DFT results

Task: estimate the r2SCAN result for Al2IrV (No. 123).
Answer: interband contribution to ε_2 at 0.5 eV 11, interband contribution to ε_2 at 0.75 eV 20, interband contribution to ε_2 at 1 eV 21, interband contribution to ε_2 at 1.25 eV 22, interband contribution to ε_2 at 1.5 eV 24 and interband contribution to ε_2 at 2 eV 32

Q: What does r2SCAN give for Pt3La7 (No. 186)?
A: The maximum ρλ over the transport axes is 40.0 ×10⁻¹⁶ Ω m².

Q: What does r2SCAN give for AlAuLa4 (No. 11)?
A: The reflectance (λ = 450 nm) is 60 %, the reflectance (λ = 550 nm) is 65 %, the reflectance (λ = 633 nm) is 65 % and the reflectance (λ = 650 nm) is 65 %.

Q: What does r2SCAN+rVV10 give for Ga2ZnPo4 (No. 111)?
A: The theoretical minimum direct energy gap is 0.26 eV and the theoretical E_gap with SO coupling is 0.00 eV.

Q: What does r2SCAN+U+rVV10 give for Cs3CdMn2Cl9 (P-3m1)?
A: The 5p orbital population per Cs atom (occupied states) is 6.0, the barycentre of the filled part of the Cs 5p band referenced to the valence band edge E_v is -6.17 eV, the 4d orbital population per Cd atom (occupied states) is 10, the barycentre of the filled part of the Cd 4d band referenced to the valence band edge E_v is -7.11 eV, the 3d orbital population per Mn atom (occupied states) is 5.2 and the barycentre of the filled part of the Mn 3d band referenced to the valence band edge E_v is -2.56 eV.

Q: What does r2SCAN+rVV10 give for InNaRb2I4 (No. 10)?
A: The barycentre of the filled part of the I 5p band referenced to the valence band edge E_v is -1.88 eV.

Task: estimate the r2SCAN result for Rh2La3 (No. 167).
Answer: formation energy from the elements -0.68 eV/atom

Task: estimate the r2SCAN result for AlIn2Au8 (No. 71).
Answer: atomic volume 18.6 Å³/atom